vdW-DF-cx gives Pb5SSe3Te (I4mm) a volume per atom of 29.8 Å³/atom.

HLE17 predicts that MgYGaO₄ (magnesium yttrium gallium oxide) (Imma) (remark: doubtful) has a directionally averaged hole effective mass (harmonic mean) of 2.329 m_0.

G0W0+BSE predicts that Na2SrSiO4 (I-42m) has a ground-state direct-exciton binding energy of 0.762 eV, a first bright exciton energy EX of 6.860 eV and a real part of the complex refractive index at 589 nm with excitonic effects of 1.681.

GGA-PBEsol gives NaCaScF6 (P3) a unit cell dimension a of 5.853 Å, a cell parameter along the c axis of 3.376 Å, a mass density of 3.680 g/cm3 and an average nearest-neighbor distance ⟨dNN⟩ of 2.205 Å.